Calculated properties

Formula	Case	Theory	Remark	log₁₀(k/s⁻¹) for barrier crossing at 100 °C	log₁₀(k/s⁻¹) for barrier crossing at 200 °C	log₁₀(k/s⁻¹) for barrier crossing at 300 °C	log₁₀(k/s⁻¹) for barrier crossing at 400 °C
amorphous SiO2 with 4.1 OH per nm²	reaction O-H* + O-BH2* → (O)2BH* + H2 (later ligand exchange; following O-H* + BH3 → O-BH2* + H2; the grafted B is bonded to one O and one OH of the surface), 1.45 nm² cell	transition-state theory on HSE06-D3(BJ)//r2SCAN+rVV10 with a ωB97M-V cluster correction	r2SCAN+rVV10 missed its lab check on barriers; one patch of a glass that a learned potential made	-1.3	1.7	3.6	5.0